DFT results

formula; symmetry; system; functional; density of states N(E) averaged over approximately EF ± 0.4 eV [states/eV per atom]
Hf-Cr compound HfCr3; C2/m, #12; Sc_Hf center (16-fold site), 1 out of 9; vdW-DF-C09; 0.839